According to HSE06, the hafnium nickel silicide HfNi3Si4 [Pm, monoclinic] has a near-Fermi-level density of states (DOS, window half-width ≈ 0.2 eV) of 0.260 states/eV per atom.

According to HSE06, AlB2N2As [P3m1, trigonal] has a calculated electronic band gap of 0.78 eV.